DFT results

the reaction Ir(chd)* → Ir* + chd* on Ir(211), chd: 1,3-cyclohexadiene by optB88-vdW//rev-vdW-DF2 (remark: the same calculation in rev-vdW-DF2 missed its lab check; the barrier may be too low, as DFT didn't follow the whole path; the barrier may be far too high, as the path may not begin at the reactant's lowest pose; the saddle is mainly another motion than the bond's breaking) => activation barrier relative to the adsorbed reactant 0.97 eV